DFT results

## Rb3YF6 (Fm-3m, cubic)
r2SCAN+rVV10 results
net spin moment: 0.0 μ_B/atom

## Sr4Ir3C5 (C2/m)
r2SCAN meta-GGA results
net spin moment: 0.0 μ_B/atom

## AgHgAsO4 (Fdd2, orthorhombic)
r2SCAN+rVV10 results
net spin moment: 0.0 μ_B/atom

## In2SnBi2 (C2/m, monoclinic)
r2SCAN+rVV10 results
net spin moment: 0.0 μ_B/atom

## CdTa2N3 (P63/mcm, hexagonal)
r2SCAN meta-GGA results
net spin moment: 0.0 μ_B/atom

## SnO (Cmcm, orthorhombic)
r2SCAN+rVV10 results
net spin moment: 0.0 μ_B/atom

## Hf3Rh (I-42m, tetragonal)
GGA-PBEsol results
net spin moment: 0.0 μ_B/atom

## TiNiGa (P-62m, hexagonal)
r2SCAN+rVV10 results
remark: the magnetic order is undecided
net spin moment: 0.1 μ_B/atom

## Ca4Nb2O9 (P-3c1, trigonal)
r2SCAN meta-GGA results
net spin moment: 0.0 μ_B/atom

## HgCd2Se2S (Cmc21, orthorhombic)
HSE06+D3 results
net spin moment: 0.0 μ_B/atom

## HfZrTi2Sb2 (I4mm, tetragonal)
r2SCAN meta-GGA results
remark: the magnetic order is undecided
net spin moment: 0.0 μ_B/atom

## Y4In2N (I4/mmm, tetragonal)
r2SCAN meta-GGA results
net spin moment: 0.0 μ_B/atom

## CrB (Cmcm, orthorhombic)
r2SCAN meta-GGA results
net spin moment: 0.0 μ_B/atom

## TbScS3 (Pnma, orthorhombic)
r2SCAN meta-GGA results
remark: 4f moments left out
net spin moment: 0.0 μ_B/atom

## A15 Nb3Ge
r2SCAN meta-GGA results
remark: the magnetic order is undecided
net spin moment: 0.1 μ_B/atom

## Sc5Sn4 (Cmce, orthorhombic)
r2SCAN meta-GGA results
net spin moment: 0.0 μ_B/atom

## SrCaTiNbO6 (F-43m, cubic)
r2SCAN meta-GGA results
net spin moment: 0.0 μ_B/atom

## Sc5P4S (I4/m, tetragonal)
r2SCAN meta-GGA results
net spin moment: 0.0 μ_B/atom

## SrSmAl3O7 (Cmm2, orthorhombic)
r2SCAN meta-GGA results
remark: 4f moments left out
net spin moment: 0.0 μ_B/atom

## joséite-B (Bi4Te2S)
r2SCAN+D4 results
net spin moment: 0.0 μ_B/atom

## NaB3H8 (Pmn21, orthorhombic)
r2SCAN+rVV10 results
net spin moment: 0.0 μ_B/atom

## Sc3AlC4 (Immm, orthorhombic)
r2SCAN meta-GGA results
net spin moment: 0.0 μ_B/atom

## InAs2Te4 (R-3m)
r2SCAN+rVV10 results
net spin moment: 0.0 μ_B/atom

## Pt13Ag3 (P-6m2, hexagonal)
r2SCAN meta-GGA results
net spin moment: 0.0 μ_B/atom

## Ba(N3)Cl (P21/m, monoclinic)
r2SCAN meta-GGA results
net spin moment: 0.0 μ_B/atom

## CaCoF6 (R-3, rhombohedral)
r2SCAN+U+rVV10 results
remark: the magnetic order is undecided
net spin moment: 0.1 μ_B/atom

## YFe4Al8 (I4/mmm)
r2SCAN meta-GGA results
net spin moment: 0.5 μ_B/atom

## NaBO2 (R-3c)
r2SCAN meta-GGA results
net spin moment: 0.0 μ_B/atom

## LiCrGe2O6 (C2/c, monoclinic)
r2SCAN+U results
remark: the magnetic order is undecided
net spin moment: 0.3 μ_B/atom

## Ba4Ag2O7 (P21/c)
r2SCAN+U results
net spin moment: 0.0 μ_B/atom

## Cs2SnSe3 (C2/m, monoclinic)
r2SCAN+rVV10 results
net spin moment: 0.0 μ_B/atom

## weberite-type Ba2U2O7
r2SCAN meta-GGA results
remark: the magnetic order is undecided
net spin moment: 0.0 μ_B/atom